Within hybrid DFT (HSE06), N-site C (C<sub>N</sub>) in Si<sub>2</sub>N<sub>2</sub>O in Cmc2<sub>1</sub>, orthorhombic (defect charge 0, electron spin 1/2, point symmetry ~C1) is found to have a N↑ − N↓ summed over all C atoms of 0.80 electrons, a N↑ − N↓ summed over all N atoms of 0.08 electrons, a N↑ − N↓ summed over all O atoms of 0.06 electrons and a N↑ − N↓ summed over all Si atoms of 0.06 electrons. The reaction Ru(dmbd)(CO)3 → Ru(dmbd)(CO)2* + CO* (Ru(dmbd)(CO)3 = tricarbonyl(2,3-dimethylbutadiene)ruthenium) at a full inhibitor layer of (dimethylamino)trimethylsilane (bound by SiMe3(NMe2) → SiC5H14N* + ½ H2; 1.9 per nm²), less one molecule per cell, on clean ruthenium (0001) surface (slab cell with a surface area of 1.57 nm²) was studied in r²SCAN+rVV10 (remark: not checked against measurements), where its energy of the adsorbed products relative to the separated reactants equals -4.55 eV. Within HSE06 on r²SCAN+rVV10 geometries, wurtzite-type AlN with scandium substituted on 25% of the cation sites ((0001) thin film, -2% epitaxial strain, one Al<sub>36</sub>Sc<sub>12</sub>N<sub>48</sub> SQS supercell, lowest unconstrained path found for ferroelectric switching of 48 f.u.) is found to have a calculated E<sub>gap</sub> (at the transition state) of 4.7 eV. the gas-phase reaction Cu(OMe) → CuH + HCHO was studied in PBE0-D3(BJ), where its magnitude of the imaginary vibrational frequency at the first-order saddle point equals 858 cm⁻¹, its C-H distance of the breaking bond at the TS equals 1.548 Å, its Cu-O distance of the breaking bond at the TS equals 1.955 Å and its length of the incipient Cu-H bond at the first-order saddle point equals 1.586 Å. The Hf self-interstitial (Hf<sub>i</sub>) in AlHf in Cmcm, orthorhombic (displacing one Al atom from its lattice site) was studied in RPBE + defect scattering theory (remark: not checked against measurements; less reliable, as a host atom has left its site; may depend on the cell's size), where its isotropic average of the dilute-limit defect resistivity per at.% equals 52.2 μΩ cm per at.%. O trapped at a vacancy of Si in Mo<sub>3</sub>Si in Pm-3n, cubic (O neighboring 4 Mo, after a single Mo hop from its own site to one normally held by Si) was studied in PBEsol on rescaled r²SCAN geometries (remark: not checked against measurements), where its E<sub>b</sub> of interstitial O to the vacancy (no ZPE, E<sub>b</sub> > 0 for attraction) equals 2.22 eV and its O–vacancy binding energy (relative to interstitial O, positive for attraction, with r2SCAN ZPE correction) equals 2.24 eV. Within r²SCAN-D4//PBE0-D3(BJ), the gas-phase reaction AlH(CH3)Br → AlH(CH3) + Br (remark: not checked against measurements) is found to have a ΔH<sub>r</sub>(T = 298 K) of 432.4 kJ/mol. the gas-phase electron-impact dissociative ionization SnH<sub>2</sub>I<sub>2</sub> + e⁻ → H⁺ + SnHI<sub>2</sub> + 2e⁻ was studied in B2GP-PLYP-D3(BJ)//ωB97X-D3(BJ) (remark: not checked against measurements), where its thermochemical threshold E<sub>th</sub>(0 K) equals 16.36 eV. Within transition-state theory with Eckart tunneling on ωB97M-V//ωB97X-D3(BJ), gas-phase ligand exchange between MoBr<sub>4</sub> and AlH<sub>3</sub> to form MoHBr<sub>3</sub> and AlH<sub>2</sub>Br (remark: not checked against measurements; in ωB97M-V at 300 °C it's limited by collisions, so only an upper bound; part of the path wasn't followed, so the barrier may be higher; overstated, as the saddle lies below the reactants) is found to have a common logarithm of the limiting high-pressure reaction probability per collision at 100 °C of 0.0, a common logarithm of the limiting high-pressure reaction probability per collision at 200 °C of 0.0, a common logarithm of the limiting high-pressure reaction probability per collision at 300 °C of 0.0 and a common logarithm of the limiting high-pressure reaction probability per collision at 400 °C of -0.1. The Si self-interstitial (Si<sub>i</sub>) in PdSi in Pnma, orthorhombic was studied in DFT (r2SCAN) (remark: not checked against measurements; its lowest form is Si on Pd's site plus Pd interstitial), where its migration volume along b equals -2.6 Å³, its Vineyard attempt frequency along b equals 190 THz and its magnitude of the imaginary frequency at the saddle point along b equals 1.8 THz. Within rev-vdW-DF2//r²SCAN+rVV10, the reaction SiH2Cl2(g) → SiH2Cl* + Cl* (dissociative adsorption; SiH2Cl goes to the C atom and Cl to the Si atom) at two bonded surface atoms (bare Si and bare C) on otherwise H-covered 4H-SiC(11-20) (1.07 nm² cell) (remark: not checked against measurements) is found to have an adsorption energy of the reactant before it reacts (negative values mean binding) of -0.46 eV and a reaction energy from separated reactants to product of -2.26 eV. An interstitial Mg atom (Mg<sub>i</sub>) in zincblende Ge<sub>0.5</sub>Si<sub>0.5</sub> (ordered model, q = +2, n<sub>def</sub> = 1×10²⁰ cm⁻³, without phonon-carrier scattering) was studied in r²SCAN + T-matrix and Boltzmann transport (remark: this method missed its lab check on dopants that give free carriers; the real, disordered material conducts heat much less well), where its lattice thermal conductivity at 300 K with defect scattering from force-constant changes only (defect mass neglected) equals 92.9 W m⁻¹ K⁻¹.